DFT results

Compound  Space group  System  Method  Remark  Result
Rh₂AgSn₂(100)  P4/mbm  11.3 Å slab  r²SCAN  -  calculated band gap 0.00 eV
TaWMo₂  Immm  -  PET-OMAD-S (machine-learned potential)  -  lowest optical phonon at the zone centre (negative if imaginary) 151.5 cm⁻¹
Pb₇S₃Se₃Te  Cm  point defect Sn_Pb (site 2 of 7), 1 out of 21  PBEsol  -  substitution energy 0.22 eV
Te₂SeO₇  Pmn2₁  free-standing 2D crystal, 2-layer  rVV10  -  cleavage energy 0.80 J/m²
Ca2YAu2AgIn3  Amm2  (010) surface, 6.8 Å film  AM05  -  density of states within about 0.2 eV of the Fermi level 0.722 states/eV per atom
V₂Au(001)  C2/m  11.8 Å slab  PBEsol  -  density of states within about 0.2 eV of the Fermi level 1.109 states/eV per atom
tetragonal AgGaS₂  -  point defect Nb_Ag, 1 out of 8  mBEEF  doubtful: it includes the strain energy of another functional's geometry  substitution energy 2.29 eV
Sr₂Pt₂Al₃(100)  C2/m  4.9 Å slab  PBEsol  doubtful  work function 2.42 eV
CdZn5O6  C222  F substituting for O (next to 1 Cd and 3 Zn), 1 in 12  r²SCAN  -  lattice constant a 4.671 Å; lattice constant b 13.98 Å; lattice constant c 4.673 Å; mean distance from the doped site to its 4 nearest neighbours 2.200 Å; change in volume per atom 2.108 %
SrYCuS₃  P2₁/m  -  HISS  -  calculated band gap 2.07 eV
WMn₂Al(110)  Fm3̄m  4.1 Å slab  LDA  -  magnetic moment 0.69 μB per atom
CaOF  C2/m  point defect N_O, 1 out of 8  HSE06  -  lattice constant a 6.460 Å; lattice constant b 3.916 Å; lattice constant c 6.364 Å; mean distance from the doped site to its nearest neighbour 1.361 Å; change in volume per atom 0.710 %